DFT results

Crystal  Symmetry  Method  MoIn3–NbIn3 mixing energy (I4/mmm endmembers as reference) [meV atom⁻¹]  Hill-averaged Poisson ratio  Polycrystalline longitudinal sound velocity [km/s]  S-wave velocity of the polycrystalline material [km/s]  Debye temperature from elastic wave velocities [K]
NbMo2In9  Fmmm, No. 69  PBEsol  3.252  0.305  4.325  2.290  281.4